{"formula": "tetragonal Ni5SiSe2", "sg": "I4/mmm, no. 139", "xc": "rVV10", "bulk modulus B0 [GPa]": 62}
{"formula": "monoclinic BiCd2Tl6Sb", "sg": "Pm, no. 6", "xc": "HSE06", "volume [A^3/atom]": 29}
{"formula": "Zn8S5SeTe2", "sg": "P3m1", "case": "neutral Se-on-S antisite (site 2 of 5), 48-atom cell, from the pure elements", "xc": "HSE06", "remark": "doubtful: it includes the strain energy of another functional's geometry", "E_f [eV]": 0.2}
{"formula": "tetragonal Ga2Zn2Sc", "sg": "I4/mmm, no. 139", "case": "(100) surface plane, 5.9-Å-thick slab", "xc": "r²SCAN", "electron work function [eV]": 4.4}
{"formula": "MgGeO3", "case": "(110) film, about 8 Å thick", "xc": "HSE06", "theoretical bandgap [eV]": 3.7}
{"formula": "RbAuSeS2", "sg": "C2/c", "xc": "HSE06", "length of lattice vector a [angstrom]": 6.553, "unit-cell parameter b [angstrom]": 13.07, "c [angstrom]": 7.592, "theoretical density [g/cm³]": 4.450, "average nearest-neighbor distance ⟨dNN⟩ [angstrom]": 2.465, "lattice angle β of the conventional cell [deg]": 102.4}
{"formula": "tetragonal Ir2Zr2La", "sg": "I4/mmm, no. 139", "case": "neutral Ir self-interstitial, 25-atom host supercell, chemical potentials taken from the elemental phases", "xc": "r²SCAN", "E_f [eV]": -0.3}
{"formula": "cubic InCu2Er", "sg": "Fm-3m, no. 225", "case": "(110) surface plane, 6.9-Å-thick slab", "xc": "GGA-PBEsol", "total magnetic moment per atom [Bohr magnetons per atom]": 0.6}
{"formula": "orthorhombic PtCu4Ca2Ge3", "sg": "C222, no. 21", "case": "substitutional Al on the Ge site (4-fold site), 1 of 9 replaced", "xc": "GGA-PBEsol", "D(E) averaged from about 0.4 eV below to about 0.4 eV above EF [states/eV per atom]": 0.402}
{"formula": "Ag2HPS4", "sg": "P1", "case": "As substituting for P, 1 in 4", "xc": "r²SCAN", "energy of substitution [eV]": 1.0}
{"formula": "IrPtGe2", "sg": "P21/m", "case": "(010) surface, 3.7 Å film", "xc": "r²SCAN", "surface energy per unit area [J m-2]": 1.1}
{"formula": "Ru4NiAl4Ge", "sg": "Cm", "xc": "r²SCAN", "volume [A^3/atom]": 13}